Calculated properties

At the r2SCAN meta-GGA level, Ca3Al2O6 (space group P21) shows a density of 2.99 g/cm³, an energy above competing phases of 83 meV/atom and a cohesive energy of 5.98 eV/atom. When Ca3Al2O6 (cubic, Pa-3) is measured, the density is 3 g/cm³ (theoretical density). According to r2SCAN+U, BaVSi2O7 (space group Cmcm) has a density of 4.07 g/cm³ and an energy above competing phases of -11 meV/atom. In experiments on BaVSi2O7 (suzukiite, Ama2), the density is 4.03 g/cm³ (from X-ray cell; natural, contains about 3.2% SrO). At the r2SCAN+rVV10 level, Tl$_{2}$CdBr$_{2}$Cl$_{2}$ (space group No. 40) shows a density of 5.72 g/cm³, an energy above competing phases of 47 meV/atom and a cohesive energy of 2.77 eV/atom. At the r2SCAN meta-GGA level, LaCd3As3 (space group Ama2) shows a density of 6.30 g/cm³, an energy above competing phases of -15 meV/atom and a cohesive energy of 2.93 eV/atom.